We ran LDA on NbWSi2C4 (P3m1) (remark: doubtful: it includes the strain energy of another functional's geometry) and found that its ΔE_f is 0.13 eV per atom. We ran SCAN+rVV10 on B1 Mg2 (P-3m1) and found that its ΔE_f is -0.07 eV per atom. When ordered In0.5Ga0.5Sb0.5As0.5 (Pm) is calculated with HSE06 (remark: doubtful: it includes the strain energy of another functional's geometry), the ΔE_f is -0.28 eV per atom. When Ba1 Ga2 Mg1 Zn1 (I-4m2) is calculated with SevenNet-0 (machine-learned potential), the ΔE_f is -0.35 eV per atom. When Hg4 O1 Te3 (P3m1) is calculated with PBEsol, the ΔE_f is -0.04 eV per atom. We ran PBEsol on CeCuOTe (P4/nmm) and found that its ΔE_f is -1.76 eV per atom. When Bi1 Mg1 P1 Sn1 (I212121) is calculated with TPSS (remark: doubtful: it includes the strain energy of another functional's geometry), the ΔE_f is -0.14 eV per atom. We ran TM on B4 Nb1 (P63/mmc) and found that its ΔE_f is -0.25 eV per atom. We ran PBEsol+D3(BJ)-ATM on Al2 Te5 (I4/m) and found that its ΔE_f is -0.25 eV per atom. When Br1 H2 I3 Tl2 (Fmm2) is calculated with PET-OMat-S (machine-learned potential), the ΔE_f is -0.50 eV per atom. When Ca1 N1 Rh1 Si1 (P4/nmm) is calculated with LDA, the ΔE_f is -1.23 eV per atom. When Au1 O2 Pd1 (P63/mmc) is calculated with r²SCAN, the ΔE_f is 0.10 eV per atom. When Ag1 Al6 Au3 Sr2 (P-6m2) is calculated with r2SCAN+SOC (remark: doubtful: it includes the strain energy of another functional's geometry), the ΔE_f is -0.53 eV per atom. We ran RPA@r2SCAN on ordered Sc0.5In0.25Al0.25N (P4mm) and found that its ΔE_f is -1.26 eV per atom. When ordered NaBr0.25Cl0.75 (Pm-3m) is calculated with PET-MAD-S 1.6 (machine-learned potential), the ΔE_f is -2.05 eV per atom. When ordered PdIn0.5Ga0.5 (P4/mmm) is calculated with r²SCAN, the ΔE_f is -0.57 eV per atom.